Calculations on a free-standing (100) film of 6 cation layers cut from monoclinic (P21/c) HfO2 (at -3% biaxial strain, bare) with HSE06 on r²SCAN+rVV10 geometries (remark: not checked against measurements; the k-mesh can miss a band edge) yield a depth of the bulk conduction band minimum below the mean vacuum level of the two faces of 2.56 eV.

With HSE06 on r²SCAN+rVV10 geometries, we obtain for an unsupported (100) nanosheet comprising 6 cationic layers of m-Hf$_{0.5}$Zr$_{0.5}$O$_2$ (P21/c) (Hf and Zr ordered on alternate planes, bare slab biaxially strained by +3%) (remark: not checked against measurements; the k-mesh can miss a band edge) a depth of the bulk conduction band minimum below the mean vacuum level of the two faces of 3.39 eV.